{"compound": "tetragonal Al3Os2", "space_group": "I4/mmm", "system": "freestanding 0.63-nm-diameter nanowire oriented along the [110] direction, 10 atoms/cell, cell formula Al6Os4, 300 K, I ∥ wire axis", "method": "PBEsol on rescaled r2SCAN geometries", "remark": "not checked against measurements; functionals differ widely on its moments", "ballistic conductance [G₀]": 3.07, "ballistic conductance per cross-sectional area [×10¹⁵ S/m²]": 0.765, "ratio to the bulk's ballistic conductance per area": 1.32, "ratio to the bulk's conductivity (at the same constant relaxation time)": 1.03}
{"compound": "trigonal Al3Pd2", "space_group": "P-3m1", "system": "freestanding 0.49-nm-diameter nanowire oriented along the [2-1-10] direction, 5 atoms/cell, cell formula Al3Pd2, 300 K, I ∥ wire axis", "method": "PBEsol + non-self-consistent spin-orbit coupling on rescaled r2SCAN geometries", "remark": "not checked against measurements; partly reconstructed from the ideal cut", "ballistic conductance (Fermi level shifted by -0.2 eV) [G₀]": 2.94, "ballistic conductance (Fermi level shifted by -0.1 eV) [G₀]": 3.00, "ballistic conductance (Fermi level shifted by +0.1 eV) [G₀]": 2.99, "ballistic conductance (Fermi level shifted by +0.2 eV) [G₀]": 2.91}
{"compound": "hexagonal NbSi2 (niobium disilicide)", "space_group": "P6_222", "system": "freestanding 1.08-nm-diameter nanowire oriented along the [2-1-10] direction, 30 atoms/cell, cell formula Nb10Si20, 300 K, I ∥ wire axis", "method": "r2SCAN", "remark": "not checked against measurements; partly reconstructed from the ideal cut; magnetic here, unlike the bulk, perhaps spuriously; functionals differ widely on its moments; its moments gain little, and may vanish with more k-points; very sensitive to the Fermi level", "ballistic conductance [G₀]": 2.00, "ballistic conductance per cross-sectional area [×10¹⁵ S/m²]": 0.170, "ratio to the bulk's ballistic conductance per area": 0.474, "ratio to the bulk's conductivity (at the same constant relaxation time)": 0.196, "share of the ballistic conductance in the majority spin channel [%]": 42}